cubic NaCs2AsBr6 (space group Fm-3m), (111) facet by band alignment (HSE06, as a correction to r2SCAN+rVV10) (remark: about 0.4 eV more on a face of like energy) => minimum HSE06 band-edge margin of the lowest-energy surface for straddling the water redox potentials at neutral pH 0.38 eV
orthorhombic Al2Zn9La3 (space group Immm) by r2SCAN+rVV10 => shear modulus μ 39 GPa, Young modulus 100 GPa
tetragonal BiHg2Dy5 (space group I4/mcm) by DFT-r2SCAN (remark: 4f levels left out) => calculated band gap Eg 0.0 eV
orthorhombic ZrTe5 (space group Cmcm), (010) facet by rev-vdW-DF2 => E_vac − EF 4.6 eV
rhombohedral AlTa12 (space group R-3m), (01-12) facet, slab: large by DFT-r2SCAN => DFT-r2SCAN adsorption energy of atomic hydrogen -1.09 eV
tetragonal HfZn4Cd11Te16 (space group I-42m) by r2SCAN+rVV10 => ρ 5.85 g/cm³, formation energy with respect to competing phases 88 meV/atom, cohesion energy 2.59 eV/atom, DOS at EF 0.07 per eV per atom
orthorhombic Ti4ZrN6 (space group Cmcm) by DFT-r2SCAN => K0 262 GPa
hexagonal Ni6CaGe4 (space group P-6m2), (30-31) facet, ISPIN = 1 by DFT-r2SCAN => E_surf 1.4 J/m^2
hexagonal Al3Y5 (space group P6_3/mcm) by DFT-r2SCAN => mean atomic volume 28 Å³ per atom
Fe5Ni (space group Cmmm), (010) surface by r2SCAN+rVV10 => E_surf 2.7 J/m^2
KCuO (space group I4/mmm) by DFT-r2SCAN => formation energy -1.1 eV/atom
cubic InY3N (space group Pm-3m) by DFT-r2SCAN => net magnetic moment μ 0.0 μB/atom